ZrNb3 [Cmmm, No. 65], (010) surface, 4.8 Å slab by ADP (force field) → surface energy 1.21 J/m^2
InGaPAs [Pm], (010) surface, 18.3 Å film by WC (remark: doubtful: it includes the strain energy of another functional's geometry) → surface energy 0.63 J/m^2
zinc blende HgTe, (110) surface, 6.9 Å slab by DFT-PBE (remark: doubtful: it includes the strain energy of another functional's geometry) → surface energy 0.14 J/m^2
YSc4N5 [C2/m], (100) surface, 13.9 Å film by MACE-MPA-0 (machine-learned potential) → surface energy 2.56 J/m^2
AuZnGa [P-62m, No. 189], (10-10) surface, 6.3 Å slab by DFT-PBEsol → surface energy 0.92 J/m^2
Ga2AsBi [R3m, No. 160], (11-20) surface, 8.5 Å slab by vdW-DF-cx (remark: doubtful: it includes the strain energy of another functional's geometry) → surface energy 0.48 J/m^2
Fe2Co2Ni [C2/m, No. 12], (001) surface, 10.9 Å slab by DFT-PBE → surface energy 2.55 J/m^2
TiAl [P-3m1, No. 164], (10-10) surface, 5.1 Å slab by DFT-PBE → surface energy 1.44 J/m^2
baddeleyite-type HfO2, (010) surface, 7.7 Å slab by optB88-vdW (remark: doubtful: it includes the strain energy of another functional's geometry) → surface energy 2.91 J/m^2
Nb2W2Mo [C2/m, No. 12], (100) surface, 6.6 Å slab by PET-MAD-S 1.6 (machine-learned potential) → surface energy 3.53 J/m^2
hexagonal WSi2 [P6222], (0001) surface, 4.4 Å film by DFT-PBEsol → surface energy 2.35 J/m^2
rock-salt CaTe [Fm-3m], (110) surface, 20.0 Å film by DFT-PBEsol → surface energy 0.69 J/m^2
Heusler Co2FeGe [Fm-3m, No. 225], (110) surface, 6.0 Å slab by DFT (LDA) (remark: doubtful: it includes the strain energy of another functional's geometry) → surface energy 2.24 J/m^2
CoCu [P-6m2, No. 187], (11-20) surface, 12.3 Å slab by PET-OMat-S (machine-learned potential) → surface energy 1.96 J/m^2
CoNiGeSi [P21], (001) surface, 13.6 Å film by DFT-PBE (remark: doubtful: it includes the strain energy of another functional's geometry) → surface energy 1.15 J/m^2
LaIrGe3 [I4mm, No. 107], (100) surface, 6.6 Å slab by PET-OMAD-S (machine-learned potential) → surface energy 0.99 J/m^2
MgScGaO4 [R3m, No. 160], (11-20) surface, 6.6 Å slab by revTPSS (remark: doubtful: it includes the strain energy of another functional's geometry) → surface energy 1.22 J/m^2
Au3Bi [Pmmn], (001) surface, 12.3 Å film by DFT-PBE → surface energy 0.33 J/m^2
BiPd [P6_3/mmc, No. 194], (11-20) surface, 4.3 Å slab by PET-MAD-S 1.6 (machine-learned potential) → surface energy 0.64 J/m^2
ZrWN2 [P-6m2, No. 187], (11-20) surface, 5.5 Å slab by r²SCAN+rVV10 (remark: doubtful: it includes the strain energy of another functional's geometry) → surface energy 1.01 J/m^2
W4Cr [R-3m, No. 166], (0001) surface, 13.5 Å slab by PET-OMat-S (machine-learned potential) → surface energy 3.72 J/m^2
TiMo [Cmme, No. 67], (010) surface, 6.8 Å slab by EAM (force field) → surface energy 1.75 J/m^2
PdSn4 [Ccce], (001) surface, 9.6 Å film by PET-OMat-S (machine-learned potential) → surface energy 0.56 J/m^2
Al5GaN6 [P31m, No. 157], (10-10) surface, 4.7 Å slab by MACE-MPA-0 (machine-learned potential) → surface energy 2.20 J/m^2